First-principles data

Within r2SCAN meta-GGA, N on O's site next to Y on Hf's site in monoclinic HfO2 in P21/c (remark: the host may rearrange around N_O–Y_Hf(+1)) is found to have a (2−/+) transition level above the valence band of 1.24 eV. the Rh<sub>2</sub>TiAl(001) surface in I4/mmm, No. 139 (terminated by half a layer of Rh over TiAl) was studied in r2SCAN meta-GGA, where its surface energy per unit area equals 2.64 J m⁻². An electron trapped by its own lattice distortion in MgB<sub>7</sub> in Imma, No. 74 was studied in r2SCAN meta-GGA (remark: no self-trapped carrier was found), where its polaron self-trapping energy equals 0.00 eV. Mo<sub>i</sub> migration in wurtzite AlN (q=+2, unpaired electrons: 2) was studied in HSE06 hybrid DFT, where its migration energy barrier E<sub>m</sub> parallel to the (0 0 1) plane equals 2.30 eV. the Sr<sub>6</sub>Y<sub>2</sub>Al<sub>4</sub>O<sub>15</sub>(100) surface in C2, No. 5 (terminated by O over O and Al, from the bulk band edges) was studied in r2SCAN meta-GGA, where its EA equals 1.65 eV. Within PBE0, a vacancy on the O sublattice (VO) in alpha-BeO (remark: some electrons of v_O(-4) may be the host's own; v_O(-4) has rearranged away from the named sites; v_O(-4) may not be converged; the host may rearrange around v_O(-4)) is found to have a metastable (4−/3−) transition level above the valence band of 9.13 eV. F on the O site (FO) in Pb<sub>2</sub>(SO<sub>4</sub>)F<sub>2</sub> in C2/c, No. 15 (8f lattice site located at 0.09, 0.36, 0.29) was studied in r2SCAN with HSE06 band edges, where its (−/+) transition level above the valence band equals 2.20 eV and its (−/+) transition level below the conduction band equals 2.85 eV. Within r2SCAN+rVV10, the SiAsTe<sub>3</sub>(10-14) surface in R-3, No. 148 (terminated by Te over AsTe and Si, from the bulk band edges) is found to have an ionization potential of 4.96 eV.